{"formula": "oxidative attack of H2O2 on the Si–Si bond of the SiGe model cluster SiH2(OH)-Si(GeH3)3 in aqueous solution", "case": "3 further explicit waters, etchant at 1 mol/L, multistep oxidation", "xc": "r2SCAN-D4/SMD//B3LYP-D4", "remark": "this method missed its lab check", "Gibbs energy change ΔG for forming the prereaction complex from the separated reactants at 25 °C [kJ mol⁻¹]": 16.7, "Gibbs free energy of the first intermediate (adduct) relative to the separated reactants at 25 °C [kJ mol⁻¹]": 65.2, "Gibbs free energy of the second intermediate (adduct) relative to the separated reactants at 25 °C [kJ mol⁻¹]": 40.1, "Gibbs energy of the third transition state relative to the separated reactants (Si-O forms, Si-Si breaks, O-O breaks and 2 H transfers, 25 °C) [kJ/mol]": 52.5, "ΔGPC relative to isolated reactants (T = 25 °C) [kJ mol⁻¹]": -475.5}